When alpha-WB (I4_1/amd) is calculated with RPBE (remark: not checked against measurements), the ρ₀λ product along a (constant mean free path approximation) is 9.42 ×10⁻¹⁶ Ω m², the resistivity–mean free path product for transport along c, constant-λ approximation is 14.4 ×10⁻¹⁶ Ω m² and the (ρ₀λ)_avg, average over transport directions, constant mean free path is 10.6 ×10⁻¹⁶ Ω m².